formula & symmetry & system & method & remark & result \\
\hline
hexagonal Al3Ir & P63/mmc & freestanding [2-1-10]-oriented nanowire, 0.95 nm in diameter,, longitudinal transport at 300 K, one 20-atom Al15Ir5 unit per period & PBEsol on rescaled r2SCAN geometries & not checked against measurements & ballistic conductance 4.38 G₀; ballistic conductance per cross-sectional area 0.475 ×10¹⁵ S/m²; ratio to the bulk's ballistic conductance per area 1.77; ratio to the bulk's conductivity (at the same constant relaxation time) 1.09 \\
β-Si3N4(0001) functionalized with NH2 at 6.0/nm² and NH at 6.0/nm² & - & band of the Si-N stretch of NH2 bonded to Hf and Si (the higher in wavenumber of 2 such; one mode per cell) at the reacting site before the step N-HfCl2(NH2)* + NH3 → N-HfCl(NH2)2* + HCl (earlier: HfCl4 binds at N-H and loses Cl as HCl, then NH3 replaces the grafted group's Cl with NH2, releasing HCl), cell area 1.5 nm² & PBEsol & not checked against measurements; rough, from few k-points & infrared intensity (per cell, summed over both in-plane directions) 46 km/mol \\
substrate-free ZrO2 film 6 cation layers thick, cut parallel to the (-111) plane of the monoclinic P21/c crystal & - & bare, defects per 44 Å²: 2 La on Zr and 1 V_O, dopant position: cation layer 2 (surface = 1) & one-shot HSE06 on r2SCAN+rVV10 orbitals and geometries & not checked against measurements; includes a move of the O vacancy to the surface; the k-mesh can miss a band edge & ionisation energy (face near the dopants) 7.57 eV; electron affinity (far face) 2.41 eV; theoretical band gap (counting any surface states) 5.2 eV \\
diamond (C) & - & N at a substitutional site adjacent to Sn at a substitutional site, Q = 0, S = 1/2, point group ~Cs & r2SCAN on HSE06 geometries & - & net spin on all the C atoms 0.81 electrons; net spin on all the N atoms 0.18 electrons; net spin on all the Sn atoms 0.00 electrons \\
polar Pca2₁ ZrO2 containing Er on 6.25% of cation sites together with compensating O-site vacancies on 1.56% of O sites & - & (111)-oriented film at -2% epitaxial strain, biaxial, one Zr30Er2O63 special quasirandom structure, uniform switching through the Pbcm phase, oxygen ions passing through the cation planes & HSE06 on r2SCAN+rVV10 geometries & not checked against measurements & switching barrier 152.8 meV per formula unit \\
wurtzite ZnO doped with 8.33% Be on the cation sites & - & (0001) epitaxial film, biaxial strain of -2%, alloy modelled by one Zn44Be4O48 SQS, spatially uniform P reversal passing through hexagonal BN-like layers & r2SCAN+rVV10 & not checked against measurements & switching barrier 332.5 meV per formula unit; energy of the reversed state relative to the start, with the dopants left in place 0.1 meV per formula unit; spontaneous polarization (half the charge switched along c) 96.8 μC/cm² \\
cubic Sc2O3 & Ia-3 & substitutional F impurity at the O site, M_tot = 0 μ_B at q = +1, M_tot = 1 μ_B at q = 0 & HSE06 & - & transition level above valence band (+1/0) 5.28 eV; transition level below conduction band (+1/0) 0.43 eV \\
amorphous Ga-Zn oxide (Ga:Zn = 2:1) & - & O atom (bonded to 2 Ga and 1 Zn at 1.85 to 2.05 Å), defect-free, quenched sample 3 & r²SCAN & such values missed their lab check; a learned potential made the glass; the sign means little, as η is near 1 & quadrupole coupling C_Q of ¹⁷O -4.75 MHz; field-gradient asymmetry η 0.91 \\